Cs4Sn4BrCl11 in Pm / PET-OMAD-S+D3(BJ) (machine-learned potential) / ΔEf: -1.6 eV/atom
Be₄SO₇ in F4̄3m, No. 216 / LDA / ΔEf: -2.3 eV/atom
POBr in P4/nmm, No. 129 / SevenNet-0+D3(BJ) (machine-learned potential) / ΔEf: -0.6 eV/atom
CaLaPt₂As₂ in P3̄m1, No. 164 / SevenNet-0 (machine-learned potential) / ΔEf: -1.2 eV/atom
Sc2TiB6 in P6/mmm / PBEsol / ΔEf: -1.0 eV/atom
PdGe2 in Pnnm / r2SCAN+rVV10 / ΔEf: -0.2 eV/atom
ScHf₄N₄ in I4/m, No. 87 / r²SCAN / ΔEf: -1.8 eV/atom
Bi4As2S3 in P-3m1 / rVV10 / ΔEf: -0.2 eV/atom
NbTiPd2Cu2Al2 in P-4m2 / r²SCAN / ΔEf: -0.5 eV/atom
YTi₂TaO₈ in I4̄m2, No. 119 / GAM (remark: doubtful: it includes the strain energy of another functional's geometry) / ΔEf: -2.6 eV/atom
InSnAs in F-43m / PBEsol / ΔEf: 0.2 eV/atom
Cd₄Se₂STe in Pm, No. 6 / HSE06 / ΔEf: -0.7 eV/atom